Computed values

| Formula | Functional | Length of the reacting Re–Cl bond in the first reactant [Å] | Mayer bond order (MBO) of the reactive Re–Cl bond in the first reactant | Hirshfeld partial charge on the Re atom of the first reactant [e] | R_Si–H (reacting bond in reactant 2) [Å] | Second-reactant Mayer bond order for the Si–H bond that undergoes reaction | Hirshfeld charge at the Si center of the second reactant [e] |
|---|---|---|---|---|---|---|---|
| bimolecular gas-phase exchange ReCl5 + SiH2Cl2 → ReHCl4 + SiHCl3 | ωB97X-D3(BJ) | 2.29 | 1.04 | 0.46 | 1.47 | 0.94 | 0.35 |